{"compound": "wurtzite AlN", "space_group": "P63mc", "system": "O on N's site next to Zn on Al's site, charge +1, spin 1/2, about Cs symmetry, nucleus: N with 4 Al at 1.89 Å, 2.95 Å from the atom with the most spin, mean of 2 alike", "method": "r²SCAN on HSE06 geometries", "remark": "in a test radical the isotropic part was over 25% off the all-electron value", "a_iso(¹⁴N) [MHz]": 2.82, "¹⁴N dipolar HFCC A_dip (A∥ = A_iso + 2A_dip) [MHz]": 2.54}
{"compound": "wurtzite GaN", "space_group": "P63mc", "system": "Cd on Ga's site next to interstitial Ga, charge +1, spin 1/2, about Cs symmetry, nucleus: N with 5 Ga at 2.00 to 2.17 Å, 2.02 Å from the atom with the most spin, mean of 2 alike", "method": "DD-PBE0 on HSE06 geometries", "remark": "this charge is never the stable one", "a_iso(¹⁴N) [MHz]": 34.9, "¹⁴N dipolar HFCC A_dip (A∥ = A_iso + 2A_dip) [MHz]": 2.78, "quadrupolar coupling constant C_Q for nitrogen-14 [MHz]": 0.70, "atomic spin population (Voronoi partitioning) [electrons]": 0.061}